Ag3Ca6Si5 in Cm, No. 8; r2SCAN meta-GGA; volume: 23.0 Å³ per atom
Sc2Co3Ga in R-3m; r2SCAN meta-GGA; volume: 14.6 Å³ per atom
BiBrCsF3 in C2/m, No. 12; r2SCAN meta-GGA; volume: 24.5 Å³ per atom
C11H10AgN3O3 in P2/c, No. 13; r2SCAN+rVV10; volume: 9.7 Å³ per atom
Cl10Cs3ORu2 in I4/mmm, No. 139; r2SCAN+rVV10; volume: 28.9 Å³ per atom
CoNi3Rh in C2/c, No. 15; r2SCAN meta-GGA; volume: 11.4 Å³ per atom
C14 Laves phase DyTc2; r2SCAN meta-GGA; volume: 18.2 Å³ per atom
GdY2Rh2PdTl3 in Amm2; r2SCAN meta-GGA; volume: 21.8 Å³ per atom
InSn2Zn in P4/mmm, No. 123; r2SCAN meta-GGA; volume: 24.1 Å³ per atom
K3Tl3OsO8 in C2/m; r2SCAN meta-GGA; volume: 16.9 Å³ per atom
Ba2O6ScTe in Fm-3m, No. 225; r2SCAN meta-GGA; volume: 14.4 Å³ per atom
Cr4F12Fe in Immm, No. 71; r2SCAN+U; volume: 13.2 Å³ per atom